First-principles data

r2SCAN+U run on MoWO4 (Cmmm), temperature: 300 finished: share of the heat-carrying phonons' scattering that is by four-phonon collisions at 300 K by the Boltzmann equation in r2SCAN+U = 3.2 %, free path beyond which half of the heat is carried at 300 K by the Boltzmann equation in r2SCAN+U = 71.3 nm, rise in the lattice thermal conductivity in r2SCAN+U at 300 K with one isotope of each element = 3.2 %
r2SCAN+U run on Nd3Ni2TaO9 (P21/c), temperature: 300 finished: share of the heat-carrying phonons' scattering that is by four-phonon collisions at 300 K by the Boltzmann equation in r2SCAN+U = 5.0 %, free path beyond which half of the heat is carried at 300 K by the Boltzmann equation in r2SCAN+U = 44.2 nm
r2SCAN+U run on NiN2O6 (Pa-3), temperature: 300 finished: share of the heat-carrying phonons' scattering that is by four-phonon collisions at 300 K by the Boltzmann equation in r2SCAN+U = 39.9 %, free path beyond which half of the heat is carried at 300 K by the Boltzmann equation in r2SCAN+U = 9.3 nm
r2SCAN+U run on VF2 (Pmn21), temperature: 300 finished: share of the heat-carrying phonons' scattering that is by four-phonon collisions at 300 K by the Boltzmann equation in r2SCAN+U = 13.0 %, free path beyond which half of the heat is carried at 300 K by the Boltzmann equation in r2SCAN+U = 17.9 nm
r2SCAN+U run on Rh2AlFe2LiO8 (P43212), temperature: 300, grain: 50 finished: share of the heat-carrying phonons' scattering that is by four-phonon collisions at 300 K by the Boltzmann equation in r2SCAN+U = 2.2 %, free path beyond which half of the heat is carried at 300 K by the Boltzmann equation in r2SCAN+U = 238.7 nm, share of the lattice thermal conductivity in r2SCAN+U at 300 K that is left in grains of 50 nm = 23 %
r2SCAN+U run on WRh2O6 (P321) finished: share of the heat-carrying phonons' scattering that is by four-phonon collisions at 300 K by the Boltzmann equation in r2SCAN+U = 3.0 %
r2SCAN+U run on Ta3TiCu2O11 (Cc), temperature: 300 finished: share of the heat-carrying phonons' scattering that is by four-phonon collisions at 300 K by the Boltzmann equation in r2SCAN+U = 11.5 %, free path beyond which half of the heat is carried at 300 K by the Boltzmann equation in r2SCAN+U = 11.4 nm
r2SCAN+U run on PdCuO2 (Pmna), temperature: 300 finished: share of the heat-carrying phonons' scattering that is by four-phonon collisions at 300 K by the Boltzmann equation in r2SCAN+U = 11.2 %, free path beyond which half of the heat is carried at 300 K by the Boltzmann equation in r2SCAN+U = 177.2 nm, rise in the lattice thermal conductivity in r2SCAN+U at 300 K with one isotope of each element = 6.4 %